Task: estimate the EAM (force field) result for PtPd2Ag3 in P-3m1.
Answer: elastic constant C44 38.24 GPa and Poisson's ratio (Hill average) 0.367

Q: What does HSE give for a neutral oxygen monovacancy (5-fold site) in BaK$_2$MnO$_8$V$_2$ in P-3m1, #164 (28-atom host supercell) (remark: doubtful: the result may have an error that comes from the set-up or the analysis)?
A: The mean outward shift of the defect site's first shell of neighbours is 0.258 Å.

Q: What does B1WC give for a neutral Cd-on-Te antisite (site 1 of 5) in MgCd5STe5 in P3m1 (36-atom cell) (remark: doubtful)?
A: The net spin moment of the cell is 2 μB.

Q: What does optPBE-vdW give for a (010)-oriented surface of NbO$_6$ScSr$_2$ in P2$_1$/c, #14 (11.4 Å thick layer)?
A: The electron affinity is 2.98 eV.

Task: estimate the GGA-PBEsol result for a (010)-oriented surface of ClHORb$_2$ in P2$_1$/m, #11 (6.6 Å thick layer).
Answer: ionization potential 4.23 eV

Task: estimate the r²SCAN result for manganese substituting for platinum in AuPt$_2$Y$_3$Zn$_3$ in P31m, #157 (1 out of 6).
Answer: density of states within about 0.4 eV of the Fermi level 0.640 states/eV per atom, spin polarisation near the Fermi level -2.71 %, net spin moment of the cell 3.067 μB and largest spin moment on one atom 3.943 μB

Task: estimate the HSE06+D3(BJ) result for a free-standing 2D crystal of AgCF$_3$O$_3$S in R-3, #148 (thickness 1 layer).
Answer: ionization potential 8.07 eV

Q: What does HSE12 give for indium substituting for platinum in platinum ditelluride in P-3m1, #164 (1 out of 9)?
A: The density of states within about 0.4 eV of the Fermi level is 0.162 states/eV per atom.